| Compound | Case | Method | Remark | Result |
|---|---|---|---|---|
| bare Ta(110) vs. a-SiO2 (4.1 OH/nm²) | initial uptake of HfCl4 with no inhibitor, under 10 Pa of precursor | transition-state theory on r2SCAN+rVV10 (no better than guessing on published processes) | this method missed its lab check on sticking probabilities; first steps on ideal surfaces, not a film's selectivity; one patch of a glass that a learned potential made; the slab has a lower form; this approach missed its lab check on selectivity; uptake on Ta(110) may be too high | log10 of the uptake selectivity for Ta(110) over SiO2 (ratio of rates) at 150 °C 0.0; log10 of the uptake selectivity for Ta(110) over SiO2 (ratio of rates) at 250 °C 0.0; log10 of the uptake selectivity for Ta(110) over SiO2 (ratio of rates) at 350 °C 0.0 |
| the reaction Zn(C2H5)2* → Zn(C2H5)* + C2H5* on Ir(111) | - | rev-vdW-DF2 | this method missed its lab check; it probably has a faster way to split; further bonds break past the saddle | barrier height from the adsorbed reactant to the transition state 0.03 eV; saddle-point energy with respect to the gaseous reactant -1.84 eV |
| β-Si3N4(0001) terminated with 6.0 NH2/nm² and 6.0 NH/nm² | etch step (*N)2SiF2 + NH3(g) → (*N)SiF2(NH2) + *NH (NH3 breaking the Si-N back bond; once the site has reacted with 1 HF; the site also has a dative bond to *NH2), surface unit cell of 1.50 nm² | rev-vdW-DF2//r2SCAN+rVV10 | r2SCAN+rVV10 missed its lab check on barriers; other bonds change too | reverse barrier 1.58 eV |
| H interstitial in amorphous In-Zn-O (In:Zn = 2:1) | averaged over sites, Fermi level at EC, chemical potential from ½H2 | HSE06 (relaxed in HSE06) | a learned potential made the glass; not checked against measurements; some of its traps are shallow in r2SCAN, and may ionise in a larger cell | formation energy of the defect in the -1 charge state 0.75 eV; formation energy of the defect with charge -1 (non-hydride configurations excluded at charge -1) 1.36 eV |
| cubic SrTiO3 | P atom occupying a Ti lattice site, each chemical potential set to the energy per atom of the pure element | r2SCAN with HSE06 band edges | not checked against measurements | E_form (EF at midgap) 3.75 eV; most stable charge state with the Fermi level at midgap 1 e |
| hydroxylated α-Al2O3(0001), with 15.3 bridging OH per nm² | surface Al atom (bonded to 5 O; 1.4 Å below the adsorbate-free surface's top heavy atom) beside the adsorbed product of the step O-H* + WF6 → O-WF5* + HF, coverage 0.73 per nm² | PBEsol ΔSCF on r2SCAN+rVV10 geometries | its lab check passed, but had no case like this; the product may have lower forms | XPS chemical shift of Al 2p3/2 from the substrate component 0.39 eV |
| the gas-phase reaction Te(NHtBu)2 → Te(NH2)(NHtBu) + Me2C=CH2 | - | PBE0-D3(BJ) | not checked against measurements | single-step enthalpy barrier at 298 K 254.0 kJ mol⁻¹; ΔS‡ (298 K, 1 bar), one step 3 J/(mol K) |
| the reaction Rh(CH2CHCH2)* → Rh* + CH2CHCH2* on Rh(111) precovered with 11.9 O per nm² | 1.01 nm² cell | RPBE//rev-vdW-DF2 | the barrier may be too high, as the path starts above the reactants' lowest state; the layer rearranges into a higher form than its reference, and a lower one may exist | difference in gas-referenced transition-state energy between the covered and clean surfaces (covered − clean) 1.94 eV |
| regular O atom near the a-HfO2/a-In3GaZn2O8 interface | 4.0 Å into the amorphous In3GaZn2O8 from interface 1, total charge +1, reaction: O-H → H on another O, sought towards the channel's middle | r2SCAN | one path at one site in one model; not checked against measurements | forward activation energy 0.22 eV |
| surface reaction Al(C2H5)3Cl* + Rh(PF3)2* ⟶ Al(C2H5)2Cl* + Rh(C2H5)(PF3)2* on the Al/Rh-terminated RhAl(110) slab | - | harmonic transition-state theory on rev-vdW-DF2 | this method missed its lab check on barriers; only an estimate, as no saddle converged; further bonds break past the saddle | log10(kf/s⁻¹) at 200 °C, per site at unit coverages 1.3; log10(kf/s⁻¹) at 300 °C, per site at unit coverages 3.2; log10(kf/s⁻¹) at 400 °C, per site at unit coverages 4.6; base-10 logarithm of the per-site reverse rate constant in s⁻¹ at 300 °C and unit coverages 0.5 |
| gaseous guan⁻ | singlet, anion of: the neutral radical of the N,N'-diisopropyl-2-dimethylamidoguanidinato ligand | ωB97X-D3(BJ) | - | zero-point vibrational energy (ZPVE) 7.798 eV |
| Al(CH3)ClF(ads) → Al(CH3)F(ads) + Cl(ads) on Al-terminated RuAl(100) | - | r2SCAN+rVV10//rev-vdW-DF2 | the same calculation in rev-vdW-DF2 missed its lab check | barrier height from the adsorbed reactant to the transition state 0.75 eV; saddle-point energy with respect to the gaseous reactant -1.79 eV |